DFT results

At the vdW-DF3-opt2 level, orthorhombic potassium niobate (shear strain of +2.25% between the [001] and [100] directions) shows an energy relative to the unstrained cell of 1.554 meV/atom and a shear stress of 1.828 GPa.
At the MACE-MPA-0 (machine-learned potential) level, In2GaN2As in #156 (shear strain of +4.5% between the [1-100] and [11-20] directions) shows an energy relative to the unstrained cell of 4.865 meV/atom and a shear stress of 1.893 GPa.
According to r2SCAN, MgInGaO4 in #160 (biaxially strained by -1% in the (0001) plane) has an energy relative to the unstrained cell of 2.192 meV/atom and a mean in-plane stress, positive in tension of -3.076 GPa.
According to PBEsol, zinc germanium phosphide (ZnGeP2) in #115 (ε_biax = +3% in the (001) plane, all other strains zero) has an energy relative to the unstrained cell of 17.99 meV/atom and a mean in-plane stress, positive in tension of 4.960 GPa.
At the optB88-vdW level, Sn3MgO4 in #38 (shear strain of +3% between the [010] and [100] directions) shows an energy relative to the unstrained cell of 4.119 meV/atom and a shear stress of 2.434 GPa.
At the r2SCAN level, CaScCu2Pb2 in #164 (ε_biax = +1.5% in the (0001) plane, all other strains zero) (remark: doubtful) shows an energy relative to the unstrained cell of 5.701 meV/atom.
At the MACE-MPA-0 (machine-learned potential) level, orthorhombic bismuth metasilicate in #36 (biaxially strained by -1% in the (100) plane) shows an energy relative to the unstrained cell of 1.300 meV/atom and a mean in-plane stress, positive in tension of -1.444 GPa.
According to WC, wurtzite magnesium selenide (biaxially strained by +1.2% in the (10-10) plane) has an energy relative to the unstrained cell of 1.431 meV/atom and a mean in-plane stress, positive in tension of 0.738 GPa.
According to GAM, zinc-blende boron arsenide (shear strain of +1.12% between the [110] and [001] directions) has an energy relative to the unstrained cell of 0.857 meV/atom and a shear stress of 1.775 GPa.
According to r2SCAN, MgHg3S4 in #156 (shear strain of +6.75% between the [1-100] and [0001] directions) has an energy relative to the unstrained cell of 4.819 meV/atom and a shear stress of 0.913 GPa.
At the r2SCAN level, HgGa4P4Se in #160 (biaxially strained by +0.75% in the (0001) plane) shows an energy relative to the unstrained cell of 1.288 meV/atom and a mean in-plane stress, positive in tension of 1.245 GPa.
According to r2SCAN, KNaTl2I4 in #10 (ε = +3% along [100], all other strain components zero) has an energy relative to the unstrained cell of 2.551 meV/atom and a uniaxial stress, positive in tension of 0.633 GPa.
According to r2SCAN, Sn3Pb3S2Se4 in #5 (biaxially strained by -1% in the (010) plane) has an energy relative to the unstrained cell of 1.702 meV/atom and a mean in-plane stress, positive in tension of -0.972 GPa.
According to PET-MAD-S 1.6+D3(BJ) (machine-learned potential), chalcopyrite CuBS2 (uniaxially strained by +3% along [001]) has an energy relative to the unstrained cell of 4.562 meV/atom and a uniaxial stress, positive in tension of 3.554 GPa.
According to r2SCAN, KLuO2 in P63/mmc (+6.75% shear strain between [1-100] and [11-20]) has an energy relative to the unstrained cell of 17.15 meV/atom and a shear stress of 5.342 GPa.
At the CHGNet 0.3.0 (machine-learned potential) level, Cd2SSe in #141 (biaxially strained by -0.75% in the (001) plane) shows an energy relative to the unstrained cell of 0.272 meV/atom and a mean in-plane stress, positive in tension of -0.175 GPa.
According to r2SCAN, silica (SiO2) in #20 (uniaxially strained by +1.5% along [001]) has an energy relative to the unstrained cell of 0.501 meV/atom and a uniaxial stress, positive in tension of 0.692 GPa.
According to LDA, Be3HgTe4 in #215 (biaxially strained by -1.5% in the (110) plane) has an energy relative to the unstrained cell of 3.880 meV/atom and a mean in-plane stress, positive in tension of -1.727 GPa.
At the PET-MAD-S 1.6 (machine-learned potential) level, Ga3AlN4 in #156 (biaxially strained by +2.4% in the (0001) plane) shows an energy relative to the unstrained cell of 16.69 meV/atom and a mean in-plane stress, positive in tension of 9.647 GPa.
At the LDA level, ScGaAl2N4 in #156 (ε = -1.5% along [0001], all other strain components zero) shows an energy relative to the unstrained cell of 2.618 meV/atom and a uniaxial stress, positive in tension of -4.686 GPa.
At the r2SCAN level, monoclinic Cu2SiS3 (uniaxially strained by +3.6% along [001]) shows an energy relative to the unstrained cell of 7.387 meV/atom and a uniaxial stress, positive in tension of 3.789 GPa.
At the HSE06 level, SnGeSi4 in #156 (uniaxially strained by +0.8% along [0001]) shows an energy relative to the unstrained cell of 0.744 meV/atom and a uniaxial stress, positive in tension of 1.300 GPa.
According to PBEsol, silver thiophosphate (Ag3PS4) in #215 (ε_biax = +1.5% in the (111) plane, all other strains zero) has an energy relative to the unstrained cell of 4.059 meV/atom and a mean in-plane stress, positive in tension of 1.997 GPa.
At the r2SCAN+rVV10 level, Sn2PtSe6 in P-31m (+1.5% biaxial strain in the (0001) plane, other dimensions held) shows an energy relative to the unstrained cell of 5.305 meV/atom and a mean in-plane stress, positive in tension of 2.180 GPa.